- BiGeTe4(0001) surface in No. 164: r²SCAN E_surf 0.05 J m⁻²
- Tl2ZnSiTe4(110) surface in No. 121: r2SCAN+rVV10 E_surf 0.30 J m⁻²
- Na2LiTaNb2O6(11-20) surface in No. 156: r²SCAN E_surf 2.10 J m⁻²
- Ca2MgN2(12-1) surface in No. 14: r²SCAN E_surf 0.82 J m⁻²
- Fe8Co3Ni in P-3m1, (10-10) surface: r²SCAN E_surf 2.67 J m⁻²
- Sr3La4C14(710) surface in No. 71: r²SCAN E_surf 0.55 J m⁻²
- Zr5Mo(20-1) surface in No. 12: r²SCAN E_surf 1.78 J m⁻²
- Ta8MoGa2Sn(100) surface in No. 131: r²SCAN E_surf 2.35 J m⁻²
- TiTaReOs in R-3m, (10-10) surface: r²SCAN E_surf 3.54 J m⁻²
- MgSiAs2(001) surface in No. 92: r²SCAN E_surf 0.60 J m⁻²
- RhGa5 in I4/mcm, (001) surface: r²SCAN E_surf 0.93 J m⁻²
- ZnGa2GeN4(102) surface in No. 82: r²SCAN E_surf 1.98 J m⁻²
- Na3BeF5(101) surface in No. 140, another cut of the same face: r²SCAN (remark: may be polar) E_surf 0.73 J m⁻²
- LiBeTaO4 in Pnma, (011) surface: r²SCAN E_surf 1.00 J m⁻²
- YSbO4(010) surface in No. 15: r²SCAN E_surf 0.88 J m⁻²
- Bi2TeS2(0001) surface in No. 160: r2SCAN+rVV10 E_surf 0.18 J m⁻²
- Sc2MoC2Se(01-13) surface in No. 164: r²SCAN E_surf 0.97 J m⁻²
- alpha-TeO2 in P41212, (201) surface: r²SCAN E_surf 0.47 J m⁻²
- Sr3Ca3Pb2O8 in R3m, (10-14) surface: r²SCAN E_surf 0.82 J m⁻²
- ScMgAl2 in P42/mmc, (116) surface: r2SCAN+rVV10 E_surf 1.53 J m⁻²
- RbWSbO6(100) surface in No. 46: r²SCAN E_surf 1.13 J m⁻²
- berlinite (AlPO4) in P3121, (01-11) surface: r²SCAN E_surf 1.20 J m⁻²
- CdZnSn2As4(213) surface in No. 82: r2SCAN+rVV10 (remark: may be polar) E_surf 0.85 J m⁻²
- K4ZnSeS2(011) surface in No. 2: r²SCAN E_surf 0.23 J m⁻²